crystal & symmetry & case & functional & computed optical absorption edge minus bandgap [eV] & computed Kane energy EP of the lowest direct interband transition [eV] & difference in optical absorption threshold between polarizations [eV] & absorption coefficient at 589 nm [per μm] & theoretical maximum solar cell efficiency for a film 500 nm thick [%] & refractive index n (λ = 589 nm) & lab value \\
\hline
PbCO3 & R3m & gap: own, wavelength: 589, thickness: 500 & r2SCAN+rVV10 & 0.16 & 0.00 & 0.01 & 0.00 & 0.0 & 2.15 & PbCO3 (cerussite, Pnma): refractive index 2.08 (at 589 nm, single value) \\